Calculated properties

4H-carborundum, Hᵢ-V_Si complex, 4H polytype, charge 0, spin 3/2, on the hexagonal site of Si, about C3v symmetry, nucleus: C with 4 Si at 1.88 to 1.89 Å, 2.91 Å from the atom with the most spin, mean of 6 alike
functional: HSE06
remark: a state with opposed spins is lower; not HSE06's ground state
isotropic HFCC for ¹³C: 6.25 MHz
anisotropic ¹³C HFC A_aniso (A∥ = A_iso + 2A_aniso): 1.66 MHz
Voronoi atomic spin population ρ: 0.044 electrons
s-orbital spin population in the atom's PAW sphere: 0.003 electrons
local p-channel spin population (PAW-sphere projection): 0.025 electrons